DFT results

Formula  Symmetry  System  Theory  Remark  Result
shandite-type Co₃Sn₂S₂  -  substitutional Se on the S site, 1 in every 8 substituted  PBE  -  total magnetic moment per cell 4.005 Bohr magnetons; largest on-site spin moment 0.362 Bohr magnetons
Ba₂ZrTiO₆  Fm3̄m, cubic  neutral vacant Ti site, supercell of 40 atoms  PBE  doubtful: the moment doesn't fit the electron count, so bands are partly filled on this k-mesh  total magnetic moment per cell 3.333 Bohr magnetons; largest on-site spin moment 0.511 Bohr magnetons
SiCO₄  P2₁, monoclinic  substitutional B on the C site, 1 in every 4 substituted  PBEsol+D3  -  total magnetic moment per cell 1 Bohr magnetons; largest on-site spin moment 0.244 Bohr magnetons
antifluorite disodium telluride  -  neutral vacant Na site, supercell of 24 atoms  r²SCAN  -  total magnetic moment per cell 1 Bohr magnetons; largest on-site spin moment 0.117 Bohr magnetons
GeSi3O8  C2/m  N substituting for O (site 1 of 3), 4.17% N  PBEsol  -  total magnetic moment per cell 1 Bohr magnetons; largest on-site spin moment 0.527 Bohr magnetons
La₄MgOS₆  P6₃mc, hexagonal  neutral Mg-on-La antisite defect (10-fold site), supercell of 24 atoms  HSE06  doubtful  total magnetic moment per cell 0.239 Bohr magnetons; largest on-site spin moment 0.023 Bohr magnetons
In₂Ga₃As₃Sb₂  P1, triclinic  substitutional Ge on the Sb site (next to 1 Ga and 3 In), 1 in every 6 substituted  PBEsol  doubtful  total magnetic moment per cell 0.314 Bohr magnetons; largest on-site spin moment 0.035 Bohr magnetons
SnGe₃Si₂N₈  Pm, monoclinic  substitutional Ga on the Ge site (site 2 of 3), 1 in every 6 substituted  PW91  doubtful: the moment doesn't fit the electron count, so bands are partly filled on this k-mesh  total magnetic moment per cell 0.622 Bohr magnetons; largest on-site spin moment 0.199 Bohr magnetons
W₃MoS₂Se₆  Pm, monoclinic  substitutional As on the Se site (site 5 of 6), 1 in every 12 substituted  PBE  doubtful: the moment doesn't fit the electron count, so bands are partly filled on this k-mesh  total magnetic moment per cell 0.637 Bohr magnetons; largest on-site spin moment 0.108 Bohr magnetons
gold monobromide  -  substitutional Te on the Br site in a sheet, x_Te = 5.56%  AM05  doubtful: the cells may differ in a second way, such as a distortion that only some of them made, so their differences needn't come from the stated change  total magnetic moment per cell 1 Bohr magnetons; largest on-site spin moment 0.376 Bohr magnetons
CaZn₃O₄  Amm2, orthorhombic  substitutional N on the O site (next to 2 Ca and 2 Zn), x_N = 25%  PBEsol  -  total magnetic moment per cell 1 Bohr magnetons; largest on-site spin moment 0.575 Bohr magnetons
Na₂Sr₂CS  P6̄, hexagonal  neutral native C interstitial, supercell of 36 atoms  revPBE+D3(BJ)  doubtful  total magnetic moment per cell 0.444 Bohr magnetons; largest on-site spin moment 0.162 Bohr magnetons
magnesium ditantalate  Pmn2₁, orthorhombic  substitutional P on the O site (site 4 of 4), 1 in every 24 substituted  WC  -  total magnetic moment per cell 1 Bohr magnetons; largest on-site spin moment 0.529 Bohr magnetons
Ge₃Si₃N₈  C2, monoclinic  substitutional Bi on the Si site (site 1 of 2), 1 in every 6 substituted  PBE0  doubtful  total magnetic moment per cell 0.500 Bohr magnetons; largest on-site spin moment 0.085 Bohr magnetons
ZrSeS₂  -  substitutional vanadium on the Zr site (next to 4 S and 4 Se) in a sheet, 1 in every 8 substituted  PBEsol  -  total magnetic moment per cell 1 Bohr magnetons; largest on-site spin moment 0.963 Bohr magnetons
HfSn3S8  Cm  neutral S vacancy (site 8 of 8), 24-atom cell  PBE+D3(BJ)  doubtful  total magnetic moment per cell 0.217 Bohr magnetons; largest on-site spin moment 0.032 Bohr magnetons
Ti₃MnO₈  P6₃mc, hexagonal  neutral vacant O site (site 2 of 4), supercell of 24 atoms  PW91  -  total magnetic moment per cell 8 Bohr magnetons; largest on-site spin moment 3.490 Bohr magnetons
Bi2CoAlO6  Pmm2  neutral O vacancy (next to 1 Al), 30-atom cell  r2SCAN+rVV10  not the ground state  total magnetic moment per cell 10 Bohr magnetons; largest on-site spin moment 2.839 Bohr magnetons
sodium niobium oxide  R3c, rhombohedral  substitutional N on the O site, 1 in every 18 substituted  r2SCAN+D3(BJ)-ATM  -  total magnetic moment per cell 1 Bohr magnetons; largest on-site spin moment 0.592 Bohr magnetons
Hf₃ZrO₈  Pmm2, orthorhombic  substitutional vanadium on the Hf site (site 1 of 2), 1 in every 6 substituted  PBE  doubtful  total magnetic moment per cell 1 Bohr magnetons
InF3  R-3c  neutral F vacancy, 32-atom cell  PBE  doubtful  total magnetic moment per cell 0.479 Bohr magnetons; largest on-site spin moment 0.074 Bohr magnetons
In₂GaAsSb₂  P3m1, trigonal  substitutional Pb on the In site (next to 4 Sb), x_Pb = 25%  PBE+D3(BJ)  doubtful  total magnetic moment per cell 0.139 Bohr magnetons; largest on-site spin moment 0.019 Bohr magnetons
TaNbO₅  Pm, monoclinic  substitutional N on the O site (next to 2 Ta), 1 in every 20 substituted  r²SCAN  -  total magnetic moment per cell 1 Bohr magnetons
hafnium dioxide  Pca2₁, orthorhombic  substitutional Cu on the Hf site, 1 in every 8 substituted  r²SCAN  -  total magnetic moment per cell 1 Bohr magnetons; largest on-site spin moment 0.392 Bohr magnetons